DFT results

| Formula | Symmetry | Method | Atomic volume [Å³ per atom] |
|---|---|---|---|
| In3TeF7 | No. 8 | SevenNet-0+D3(BJ) (machine-learned potential) | 23.2 |